crystal & case & theory & remark & energy of the heaped or upright form less the flat-lying form [eV] \\
\hline
a 5-atom Mo cluster on TiN(111), with a full layer of O in the places of the next N & unreacted with the surface & RPBE & the same calculation in r2SCAN+rVV10 missed its lab check; an idealized termination & -0.91 \\